r2SCAN+rVV10 gives gallium-doped wurtzite Al0.67Sc0.33N (25% of cation sites) (zero stress, one Al20Sc16Ga12N48 special quasirandom structure (SQS)) a volume per cation site of 23.56 Å³, a c/a ratio of 1.551 and a mean internal parameter u of 0.3909. r2SCAN+rVV10 gives Y-doped polar orthorhombic Hf0.5Zr0.5O2 (Pca2₁) with Y on 6.25% of cation sites and charge-compensating vacancies on 1.56% of O sites ((001)-oriented film at -2% epitaxial strain, biaxial, one Hf15Zr15Y2O63 special quasirandom structure, uniform switching through the Pbcm phase, oxygen ions passing through the cation planes) a volume per cation site (at the transition state) of 32.64 Å³ and a calculated band gap (at the transition state) of 3.8 eV. r2SCAN+rVV10 gives HfO2 (Pbcn, SG 60) with lanthanum at 12.5% of cation sites, charge neutrality being kept by oxygen vacancies at 3.12% of oxygen sites (zero stress, one Hf28La4O62 special quasirandom structure (SQS)) a volume per cation site of 35.65 Å³. r2SCAN+rVV10 predicts that monoclinic P21/c Hf0.5Zr0.5O2 with 6.25% cation-site Sc doping and 1.56% of O sites vacant for charge compensation (in-plane cell vectors of the polar phase's (111) plane scaled by -1% biaxial strain, own orientation of lowest energy, one special quasi-random Hf15Zr15Sc2O63 cell) (remark: the monoclinic phase is strongly distorted) has a volume per cation site of 34.75 Å³ and a mean in-plane stress (positive if tensile) of 0.4 GPa. r2SCAN+rVV10 gives a zb-GaN supercell with Be substituted at 12.5% of the cation positions and 4.17% of the N positions emptied to compensate (zero stress, one Ga42Be6N46 special quasirandom structure (SQS)) a volume per cation site of 22.02 Å³. r2SCAN+rVV10 predicts that wurtzite GaN co-doped with Mg (8.33% of cation sites) and Sn (8.33% of cation sites) (zero stress, one Ga40Mg4Sn4N48 special quasirandom structure (SQS)) has a volume per cation site of 23.42 Å³, a c/a ratio of 1.622 and a mean internal parameter u of 0.3782. r2SCAN+rVV10 gives zinc blende GaN with Lu on 16.7% of the cation sites (stress-free, one quasi-random Ga40Lu8N48 cell) a volume per cation site of 24.17 Å³. r2SCAN+rVV10 predicts that wurtzite AlN co-doped with Mg (16.7% of cation sites) and Ta (8.33% of cation sites) (zero stress, one Al36Mg8Ta4N48 special quasirandom structure (SQS)) has a volume per cation site of 21.99 Å³, a c/a ratio of 1.580 and a mean internal parameter u of 0.3846. r2SCAN+rVV10 predicts that Y-doped polar orthorhombic ZrO2 (Pca2₁) with Y on 6.25% of cation sites and charge-compensating vacancies on 1.56% of O sites ((111)-oriented film at -2% biaxial strain, single Zr30Y2O63 special quasirandom structure) has a volume per cation site of 33.54 Å³, a mean polar displacement of the anions from their fluorite sites of 0.278 Å and a mean in-plane stress (positive if tensile) of -7.6 GPa. r2SCAN+rVV10 gives Bi-doped polar orthorhombic ZrO2 (Pca2₁) with Bi on 6.25% of cation sites and charge-compensating vacancies on 1.56% of O sites (zero pressure, single Zr30Bi2O63 SQS realization, uniform (no nucleation or domain walls) switching through the tetragonal phase) a volume per cation site (at the transition state) of 34.47 Å³ and a calculated band gap (at the transition state) of 2.7 eV. r2SCAN+rVV10 predicts that monoclinic (P21/c) ZrO2 with La on 12.5% of the cation sites and compensating vacancies on 3.12% of the O sites (clamped to the polar phase's (001) plane at -2% biaxial strain, in its own lowest orientation, one quasi-random Zr28La4O62 cell) has a volume per cation site of 35.31 Å³ and a mean in-plane stress (positive if tensile) of -8.9 GPa. r2SCAN+rVV10 predicts that ZrO2 (polar orthorhombic, Pca2_1) with Y on 6.25% of cation sites and O-site vacancies of which 1.56% of O sites are compensating and 1.56% uncompensated (no applied stress, one quasirandom Zr30Y2O62 supercell, lowest-energy route found for polarity inversion of 32 f.u., path unconstrained) has a volume per cation site (at the transition state) of 34.18 Å³ and a calculated band gap (at the transition state) of 1.5 eV. r2SCAN+rVV10 predicts that yttrium-doped wurtzite GaN (8.33% of cation sites) ((0001) film, +1% biaxial strain, Ga44Y4N48 SQS cell, homogeneous polarization switching via the h-BN-like structure) has a volume per cation site (at the transition state) of 22.98 Å³, a c/a ratio (at the transition state) of 1.526 and a calculated band gap (at the transition state) of 2.1 eV. r2SCAN+rVV10 predicts that Ti-substituted Pbca ZrO2 (antipolar orthorhombic), Ti/(all cations) = 3.12% (zero stress, one Zr31TiO64 special quasirandom structure (SQS)) has a volume per cation site of 33.46 Å³. r2SCAN+rVV10 gives polar orthorhombic (Pca21) ZrO2 with Ce on 6.25% of the cation sites ((001) film at -3% biaxial strain, one quasi-random Zr30Ce2O64 cell, uniform polarization reversal through the tetragonal structure) a volume per cation site (at the transition state) of 33.03 Å³ and a calculated band gap (at the transition state) of 2.6 eV. r2SCAN+rVV10 predicts that wurtzite GaN with Zn on 25% of the cation sites and Zr on 25% of the cation sites (stress-free, one quasi-random Ga24Zn12Zr12N48 cell, lowest unconstrained path found for polarization reversal in 48 formula units) has a volume per cation site (at the transition state) of 25.22 Å³, a c/a ratio (at the transition state) of 1.578 and a calculated band gap (at the transition state) of 1.7 eV. r2SCAN+rVV10 predicts that polar orthorhombic (Pca21) ZrO2 with Sr on 3.12% of the cation sites and compensating vacancies on 1.56% of the O sites ((001) film at 0% biaxial strain, one quasi-random Zr31SrO63 cell, lowest unconstrained path found for polarization reversal in 32 formula units) has a volume per cation site (at the transition state) of 34.23 Å³ and a calculated band gap (at the transition state) of 4.1 eV. r2SCAN+rVV10 predicts that ZrO2, polar orthorhombic phase (Pca21) ((111) film at -3% in-plane biaxial strain, single-domain switching, polar and nonpolar (spacer) layers trading places) has a volume per cation site (at the transition state) of 33.29 Å³ and a calculated band gap (at the transition state) of 4.5 eV. r2SCAN+rVV10 predicts that wurtzite AlN with Mg on 16.7% of the cation sites and Zr on 16.7% of the cation sites (stress-free, one quasi-random Al32Mg8Zr8N48 cell) has a volume per cation site of 22.95 Å³, a c/a ratio of 1.554 and a mean internal parameter u of 0.3905. r2SCAN+rVV10 predicts that Hf0.5Zr0.5O2 (Pca2₁) doped with Ge at 6.25% of the cation sublattice ((001)-oriented film at +1% biaxial strain, single Hf15Zr15Ge2O64 special quasirandom structure) has a volume per cation site of 33.92 Å³, a mean polar displacement of the anions from their fluorite sites of 0.225 Å and a mean in-plane stress (positive if tensile) of 3.9 GPa. r2SCAN+rVV10 predicts that w-AlN:Sc with Sc at 16.7% of cation sites, located in every other (0001) cation plane (zero stress, Al40Sc8N48 supercell, lowest-energy unconstrained polarization switching path found for 48 formula units) has a volume per cation site (at the transition state) of 22.33 Å³, a c/a ratio (at the transition state) of 1.595 and a calculated band gap (at the transition state) of 3.7 eV. r2SCAN+rVV10 predicts that wurtzite Al0.75Sc0.25N with Ga on 16.7% of the cation sites ((0001) film at +1% biaxial strain, one quasi-random Al28Sc12Ga8N48 cell, lowest unconstrained path found for polarization reversal in 48 formula units) has a volume per cation site (at the transition state) of 23.14 Å³, a c/a ratio (at the transition state) of 1.543 and a calculated band gap (at the transition state) of 3.3 eV. r2SCAN+rVV10 gives Ca-doped polar orthorhombic ZrO2 (Pca2₁) with Ca on 3.12% of cation sites and charge-compensating vacancies on 1.56% of O sites ((001)-oriented film at +3% biaxial strain, single Zr31CaO63 special quasirandom structure) a volume per cation site of 35.55 Å³, a mean polar displacement of the anions from their fluorite sites of 0.230 Å and a mean in-plane stress (positive if tensile) of 10.5 GPa. r2SCAN+rVV10 predicts that polar orthorhombic (Pca21) HfO2 with Dy on 12.5% of the cation sites and compensating vacancies on 3.12% of the O sites (stress-free, one quasi-random Hf28Dy4O62 cell, lowest unconstrained path found for polarization reversal in 32 formula units) (remark: 4f levels left out) has a volume per cation site (at the transition state) of 33.88 Å³ and a calculated band gap (at the transition state) of 4.5 eV. r2SCAN+rVV10 gives Ce-substituted Pbca ZrO2 (antipolar orthorhombic), Ce/(all cations) = 12.5% (zero stress, one Zr28Ce4O64 special quasirandom structure (SQS)) a volume per cation site of 34.60 Å³. r2SCAN+rVV10 predicts that HfO2, polar orthorhombic phase (Pca21) (σij = 0 for all components) has a volume per cation site of 33.10 Å³ and a mean polar displacement of the anions from their fluorite sites of 0.286 Å. r2SCAN+rVV10 gives zinc blende AlN with Mg on 25% of the cation sites and Ta on 12.5% of the cation sites (stress-free, one quasi-random Al30Mg12Ta6N48 cell) a volume per cation site of 22.85 Å³. r2SCAN+rVV10 gives polar orthorhombic (Pca21) Hf0.5Zr0.5O2 with Ce on 6.25% of the cation sites ((001) film at -1% biaxial strain, one quasi-random Hf15Zr15Ce2O64 cell, uniform polarization reversal through the tetragonal structure) a volume per cation site (at the transition state) of 33.56 Å³ and a calculated band gap (at the transition state) of 2.7 eV. r2SCAN+rVV10 predicts that polar orthorhombic (Pca21) HfO2 with uncompensated vacancies on 3.12% of the O sites (stress-free, Hf32O62 cell, uniform polarization reversal with oxygen crossing the cation planes, through Pbcm) has a volume per cation site (at the transition state) of 31.91 Å³ and a calculated band gap (at the transition state) of 2.1 eV. r2SCAN+rVV10 gives lutetium-doped wurtzite Al0.75Sc0.25N (4.17% of cation sites) (no applied stress, one quasirandom Al34Sc12Lu2N48 supercell, lowest-energy route found for polarity inversion of 48 f.u., path unconstrained) a volume per cation site (at the transition state) of 23.18 Å³, a c/a ratio (at the transition state) of 1.542 and a calculated band gap (at the transition state) of 3.2 eV. r2SCAN+rVV10 gives polar orthorhombic (Pca21) HfO2 with Sc on 6.25% of the cation sites, compensating vacancies on 1.56% of the O sites and uncompensated vacancies on 1.56% of the O sites (stress-free, one quasi-random Hf30Sc2O62 cell) a volume per cation site of 33.03 Å³ and a mean polar displacement of the anions from their fluorite sites of 0.276 Å. r2SCAN+rVV10 predicts that yttrium-doped wurtzite GaN (50% of cation sites) (zero stress, one Ga24Y24N48 special quasirandom structure (SQS)) has a volume per cation site of 28.66 Å³, a c/a ratio of 1.456 and a mean internal parameter u of 0.4097.